NaNpCO$_{5}$ in Pmn2$_{1}$, neutral O vacancy defect (v$_{\mathrm{O}}$) (site 4 of 4), 32-atom simulation cell
functional: MS1
total spin moment m$_{s}$ of the cell: 8 μB
max. atomic spin moment m$_{s}$: 2.048 μB

MnNi$_{2}$ (001) in I4$_{1}$/amd, t$_{film}$ = 16.2 Å
functional: DFT (LDA)
remark: doubtful: it includes the strain energy of another functional's geometry
E$_{surf}$: 2.66 J m-2

Zr4PdAu in P4/mmm, (110) surface, 9.3 Å film
functional: DFT-PBEsol
E$_{surf}$: 1.90 J m-2

Cu2ZnSiS4 in Pmn21, Sb substituting for Cu, 1 in 8
functional: HISS
calculated max. energy gap near E$_{F}$: 2.004 eV
calculated electronic gap between occupied and empty levels: 2.004 eV
expt.: undoped Cu2ZnSiS4 (orthorhombic, wurtzite-derived, Pmn21): band gap 3.04 eV

ZrS in P4/nmm, Ir substituting for Zr, 1 in 16
functional: DFT-r2SCAN
remark: doubtful: the cells may differ in a second way, such as a distortion that only some of them made, so their differences needn't come from the stated change
substitutional energy: 1.94 eV

Zr6Ni2Li3CuAl6 in P-6
functional: MACE-MPA-0 (machine-learned potential)
S-wave velocity of the polycrystalline material: 3.109 km s⁻¹
θ$_{D}$ from elastic constants: 404.9 K

ScInAlN$_{3}$ (010) in C2/c, t$_{film}$ = 14.0 Å
functional: rev-vdW-DF2
remark: doubtful: it includes the strain energy of another functional's geometry
E$_{surf}$: 2.24 J m-2

Sr$_{2}$Ir$_{2}$GaGe in P4mm, In-for-Ge substitution (In$_{\mathrm{Ge}}$), substitution level 1/4
functional: OFR2
remark: doubtful: it includes the strain energy of another functional's geometry
substitutional energy: 0.82 eV

Mo$_{2}$Ru$_{5}$ in R$\bar{3}$m
functional: vdW-DF3-opt1
DOS near E$_{F}$ (about ±0.2 eV): 1.170 states/eV per atom

V$_{4}$Pd$_{5}$, (001)-oriented film, ~7 Å thick, outermost Pd replaced by Pt
functional: DFT-PBEsol
magnetic moment: 0.09 μ_B/atom

CdZn$_{2}$O$_{3}$ in I$\bar{4}$m2, Fe-for-Zn substitution (Fe$_{\mathrm{Zn}}$), substitution level 1/10
functional: LDA+U
remark: doubtful: the moment doesn't fit the electron count, so bands are partly filled on this k-mesh
calculated max. energy gap near E$_{F}$: 0.234 eV
calculated electronic gap between occupied and empty levels: 0.000 eV

Y$_{2}$PdCuAl$_{4}$ (010) in Amm2, t$_{film}$ = 8.5 Å
functional: DFT-PBEsol
work function φ: 4.02 eV